First-principles data

- Al₃Pt₂(0001) (P-3m1), 15.7 Å film: PBE surface energy 1.4 J/m²
- rock-salt LaSe(0 0 1) (Fm-3m), 12.2 Å film: PBE+D4 (remark: doubtful: it includes the strain energy of another functional's geometry) surface energy 0.7 J/m²
- MgZn3O4 (Amm2), (010) surface, 7.9 Å film: PBE+D3 (remark: doubtful: it includes the strain energy of another functional's geometry) surface energy 2.8 J/m²
- Zr2CS MAX phase (P63/mmc), (11-20) surface, 8.6 Å film: PBE surface energy 2.2 J/m²
- In₂Sc₂YN₅(0 1 0) (Immm), 9.3 Å film: SevenNet-0 (machine-learned potential) surface energy 0.8 J/m²
- WHfO₄(1 0 1) (P4/mmm), 11.5 Å film: LDA (remark: doubtful: it includes the strain energy of another functional's geometry) surface energy 1.3 J/m²
- beta-Sn₃N₄(0001), 3.4 Å film: PBE (remark: doubtful: it includes the strain energy of another functional's geometry) surface energy 0.9 J/m²
- Bi₃SbSeTe₅(0 1 0) (Cm), 8.6 Å film: PET-OMAD-S (machine-learned potential) surface energy 0.4 J/m²
- Fe₃Mn(0 1 0) (Cmmm), 3.9 Å film: SevenNet-l3i5 (machine-learned potential) surface energy 1.7 J/m²
- NiCoMn₂(1 1 0) (P4/mmm), 6.1 Å film: MEAM (force field) surface energy 1.5 J/m²
- beta-Li₃Sb(1 1 0), 9.3 Å film: PBEsol (remark: doubtful: it includes the strain energy of another functional's geometry) surface energy 0.6 J/m²
- TiGeSi (Fdd2), (100) surface, 6.1 Å film: r²SCAN surface energy 1.9 J/m²
- NbC(1 1 0) (F-43m), 6.8 Å film: rev-vdW-DF2 (remark: doubtful: it includes the strain energy of another functional's geometry) surface energy 2.2 J/m²; vs lab value: NbC (Fm-3m): mean surface energy = 2.35 J/m²
- MgIn2 (C2/m), (010) surface, 8.7 Å film: PET-OMat-S (machine-learned potential) surface energy 0.5 J/m²
- Sn₂HgAu₉(1 0 0) (C2), 8.8 Å film: PET-MAD-S 1.6 (machine-learned potential) surface energy 0.5 J/m²
- Sc2YN3 (P-3m1), (10-10) surface, 5.6 Å film: PET-OMAD-S (machine-learned potential) surface energy 3.0 J/m²